Computed values

r²SCAN gives an atomically thin sheet of HfSSe a VBM depth below vacuum of 6.21 eV. HSE12s+SOC predicts that the (010) surface of Sr2LuBiO6 (space group P21/c) (8.9 Å film) has a VBM depth below vacuum of 6.68 eV. HSE predicts that the (100) face of ZnO (zinc(II) oxide) (space group I4/m, tetragonal) (8.2 Å thick film) has a VBM depth below vacuum of 6.51 eV. When ZnO (P63mc) is measured, the ionisation energy is 7.3 eV (n-type, depends on adsorbed gases). HSE predicts that the (001) face of BiCoO3 (bismuth cobaltite) (space group Pnma, orthorhombic) (10.6 Å thick film) has a VBM depth below vacuum of 5.03 eV. HSE gives the (001) face of Li9BiSb2 (space group Immm, orthorhombic) (20.8 Å thick film) a VBM depth below vacuum of 4.04 eV. r²SCAN predicts that the (010) face of PbSnSTe (space group P21/m, monoclinic) (6.5 Å thick film) has a VBM depth below vacuum of 4.57 eV. r²SCAN gives the (010) face of ordered In0.5Al0.5Se (space group Cc, monoclinic) (4.3 Å thick film) a VBM depth below vacuum of 5.26 eV. r²SCAN predicts that a (11-20)-oriented film of BaNiF6 (barium hexafluoronickelate(IV)) (~11 Å thick) has a VBM depth below vacuum of 8.98 eV. r²SCAN+D4 gives the (010) surface of Cs2BaI4 (space group C2/m) (7.6 Å film) a VBM depth below vacuum of 5.46 eV. HSE predicts that a (11-20)-oriented film of LiBr (lithium bromide) (~8 Å thick) has a VBM depth below vacuum of 8.00 eV. HSE12s+SOC predicts that a (001) film of Lu2ZrO5 (about 11 Å thick (on the ordered crystal's own axes), with Sc for the outermost Lu) has a VBM depth below vacuum of 6.45 eV. optB88-vdW predicts that the (11-20) surface of Y2SSeH2 (space group P-3m1) (5.6 Å film) has a VBM depth below vacuum of 5.08 eV. HISS gives the (001) surface of FeBi2F8 (space group C2/m) (8.8 Å film) a VBM depth below vacuum of 5.66 eV. HSE predicts that the (100) face of Sr2IrNiO6 (space group I4/m, tetragonal) (5.5 Å thick film) has a VBM depth below vacuum of 5.52 eV. PBEsol+D3(BJ) predicts that a (100)-oriented film of Pb4CdTe5 (approximately 8 Å thick, {322} in cubic notation, with selenium replacing the outermost tellurium) has a VBM depth below vacuum of 4.61 eV. WC gives the (110) surface of LiMnF4 (space group P21/c) (8.5 Å film) a VBM depth below vacuum of 6.41 eV.